Simulation summary

Within AM05, RhCoCuNi (Cm) (remark: doubtful: it includes the strain energy of another functional's geometry) is found to have a configurational energy relative to the ordered Pmm2 structure containing 50% unlike pairs of -18.65 meV per atom. Within MACE-MPA-0 (machine-learned potential), Ga3Al3N5P (Cm) (biaxial ε∥ = +3%, (001) plane) is found to have a ΔE vs. the undeformed cell of 17.22 meV per atom and a mean in-plane stress (negative in compression) of 7.022 GPa. Within DFT (r2SCAN), hafnium titanate (P21) (uniaxial [001] strain of +3%) is found to have a ΔE vs. the undeformed cell of 6.772 meV per atom and a uniaxial tensile stress (negative in compression) of 7.422 GPa. Within HSE06@PBE, TaSbO5 (Pm) (uniaxial [010] strain of +1.2%) is found to have a calculated direct band gap of 3.095 eV.